| Compound | Symmetry | System | lab value | Method | Remark | Result |
|---|---|---|---|---|---|---|
| hexagonal Gd2O2S | P-3m1 | +2.25% biaxial strain in the (11-20) plane | unstrained Gd2O2S (P-3m1): density 7.34 g/cm³; unstrained Gd2O2S (hexagonal, P-3m1): a = 3.851, c = 6.667 Å | PBEsol | - | lattice constant a 3.868 Å; lattice constant c 6.744 Å; density 7.344 g/cm³; mean distance to the nearest neighbour 2.406 Å; shortest distance from Gd to its first shell of neighbours 2.283 Å; longest distance from Gd to its first shell of neighbours 2.334 Å |
| InAl3As4 | I4/mmm | - | - | r2SCAN-L | - | computed band gap 0.00 eV |
| cubic ZnS | #221 | - | ZnS (phase not stated): band gap 3.6 eV (300 K) | rSCAN | - | computed band gap 0.00 eV |
| rhombohedral PbZnH₆ | #166 | - | - | RPA@r2SCAN | - | formation energy 0.72 eV/atom |
| VTe2 | R3m | at 1 GPa | - | HSE06+D3(BJ) | - | density of states within about 0.2 eV of the Fermi level 0.122 states/eV per atom; spin polarisation near the Fermi level 56.06 %; largest spin moment on one atom 1.435 μB |
| monoclinic TaZr₂Te₆ | #12 | - | - | LDA | - | density of states within about 0.2 eV of the Fermi level 0.481 states/eV per atom |
| Ta3PdIr2 | P4/mmm | - | - | optB88-vdW | - | density of states within about 0.2 eV of the Fermi level 0.744 states/eV per atom |
| monoclinic Cu₃Ag₅ | #10 | +0.8% biaxial strain in the (001) plane | - | HSE06 | - | computed band gap 0.00 eV |
| rhombohedral Mg₃GeZn₃O₇ | #160 | on the lattice of Mg3CdZn3O7 | - | PBEsol | doubtful: the gap is so narrow that the bands may be inverted | mean electron effective mass 0.33 m_e |
| tetragonal Cd₂Ba₂Sb₂O | #139 | - | - | SevenNet-l3i5 (machine-learned potential) | - | volume 29.7 Å³/atom |
| PtFe15 | Pm-3m | +1% uniaxial strain along [001], other dimensions held | - | r²SCAN | - | computed band gap 0.00 eV |
| hexagonal ScZr₂N | #194 | - | - | SevenNet-0 (machine-learned potential) | - | formation energy -0.94 eV/atom |